DFT results

| crystal | symmetry | system | theory | remark | result |
|---|---|---|---|---|---|
| GaAl₃AsSb₃ | R3m, No. 160 | - | HSE06 hybrid DFT | without LO-TO splitting | highest-frequency Γ mode without LO–TO splitting 361 1/cm |
| Mg₂Zn₃CdSe₄Te₂ | Cm, No. 8 | - | HSE06 hybrid DFT | - | volumetric mass density 4.711 g/cm3; mean nearest-neighbor separation 2.551 angstrom; lattice parameter along the a axis 22.23 angstrom; b-axis lattice constant 4.240 angstrom; lattice parameter c 7.356 angstrom; cell angle beta (conventional cell) 109.3 degrees |
| Rb₂NaAgTiSe₄ | C222, No. 21 | at 8 GPa | r2SCAN meta-GGA | - | computed band gap 1.33 eV |
| Zn₃SSeTe | Cm, No. 8 | - | r2SCAN meta-GGA | - | relative permittivity εr (electronic contribution, averaged over directions) 6.633; n_avg (long-wavelength limit, mean over directions) 2.575 |